Computed values

Formula  Symmetry  Case  Method  Remark  Result
Hf2Al3  Fdd2  -  rev-vdW-DF2  -  mean atomic volume 18 A^3/atom
GaAs (F-43m) with Si on 6.25% of the As sites (1.4×10²¹ cm⁻³)  -  periodic array of neutral dopants, at the undoped r2SCAN lattice, no spin-orbit coupling  HSE06 on r²SCAN geometries  not checked against measurements  height of the L valley above the bottom of the conduction band in the pure host 0.414 eV; dopant-induced change in the L-valley offset from the conduction band edge -0.080 eV